Crystal; Case; Theory; d(Mn–Al) of the additional bond between the reactants [angstrom]; MBO(Mn–Al) for the additional bond between reactants 1 and 2; Hirshfeld group charge Q of the atoms originating from the first reactant [e]; Fragment spin population of reactant 1
intermediate of the gas-phase ligand exchange MnCp2 + AlH3 → MnHCp + AlH2Cp; sextet, with both the old and the new bonds; ωB97X-D3(BJ); 3.04; 0.21; 0.17; 4.91